First-principles data

[PBEsol] Ca2Cu3Si in R-3m, on the lattice of Ca2Ir3Si: e-ph resistivity at 300 K (I ∥ ab) = 20.77 uOhm cm, phonon contribution to the c-axis resistivity at 300 K = 13.47 uOhm cm, electron-phonon coupling constant λ = 0.346, electron mean free path (EMFP) at 300 K = 8.601 nm
[r2SCAN] Ti6AgGe in P-6m2, on the lattice of Ti6AgSn (remark: doubtful): e-ph resistivity at 300 K (I ∥ ab) = 111.0 uOhm cm, phonon contribution to the c-axis resistivity at 300 K = 193.0 uOhm cm, electron-phonon coupling constant λ = 0.343, electron mean free path (EMFP) at 300 K = 2.031 nm
[r2SCAN] La2Sc2Si2N in I4/mmm: e-ph resistivity at 300 K (I ∥ ab) = 154.1 uOhm cm, phonon contribution to the c-axis resistivity at 300 K = 175.6 uOhm cm, electron-phonon coupling constant λ = 0.585, electron mean free path (EMFP) at 300 K = 1.613 nm
[PBEsol] BaGaSi in P-6m2, on the lattice of BaCuSi: e-ph resistivity at 300 K (I ∥ ab) = 70.51 uOhm cm, phonon contribution to the c-axis resistivity at 300 K = 306.8 uOhm cm, electron-phonon coupling constant λ = 1.163, electron mean free path (EMFP) at 300 K = 2.272 nm
[r2SCAN] NiIr5 in P-6m2, on the lattice of NiCu5: e-ph resistivity at 300 K (I ∥ ab) = 5.478 uOhm cm, phonon contribution to the c-axis resistivity at 300 K = 6.805 uOhm cm, electron-phonon coupling constant λ = 0.375, electron mean free path (EMFP) at 300 K = 8.634 nm
[r2SCAN] LaPt2ZnSi2 in P-3m1: e-ph resistivity at 300 K (I ∥ ab) = 35.00 uOhm cm, phonon contribution to the c-axis resistivity at 300 K = 80.28 uOhm cm, electron-phonon coupling constant λ = 1.044, electron mean free path (EMFP) at 300 K = 3.450 nm
[PBEsol] LaPd2Ga3 in P6/mmm: e-ph resistivity at 300 K (I ∥ ab) = 18.74 uOhm cm, phonon contribution to the c-axis resistivity at 300 K = 18.43 uOhm cm, electron-phonon coupling constant λ = 0.510, electron mean free path (EMFP) at 300 K = 7.584 nm
[r2SCAN] Pd2CuAl3 in P4/mmm: e-ph resistivity at 300 K (I ∥ ab) = 7.585 uOhm cm, phonon contribution to the c-axis resistivity at 300 K = 11.68 uOhm cm, electron-phonon coupling constant λ = 0.373, electron mean free path (EMFP) at 300 K = 15.12 nm
[r2SCAN] RuAl5 in I4/mcm, on the lattice of CoAl5: e-ph resistivity at 300 K (I ∥ ab) = 36.74 uOhm cm, phonon contribution to the c-axis resistivity at 300 K = 37.24 uOhm cm, electron-phonon coupling constant λ = 0.470, electron mean free path (EMFP) at 300 K = 5.042 nm
[r2SCAN] TiVAlN in P-6m2, on the lattice of TiTaAlN: e-ph resistivity at 300 K (I ∥ ab) = 54.61 uOhm cm, phonon contribution to the c-axis resistivity at 300 K = 136.3 uOhm cm, electron-phonon coupling constant λ = 0.598, electron mean free path (EMFP) at 300 K = 2.431 nm
[PBEsol] V3N2 in R-3c, on the lattice of Nb3N2 (remark: doubtful): e-ph resistivity at 300 K (I ∥ ab) = 174.0 uOhm cm, phonon contribution to the c-axis resistivity at 300 K = 153.3 uOhm cm, electron-phonon coupling constant λ = 0.980, electron mean free path (EMFP) at 300 K = 0.957 nm
[PBEsol] TiB in I41/amd: e-ph resistivity at 300 K (I ∥ ab) = 16.14 uOhm cm, phonon contribution to the c-axis resistivity at 300 K = 41.78 uOhm cm, electron-phonon coupling constant λ = 0.247, electron mean free path (EMFP) at 300 K = 6.706 nm [experiment: TiB (Pnma): resistivity = 40 μΩ cm (293 K)]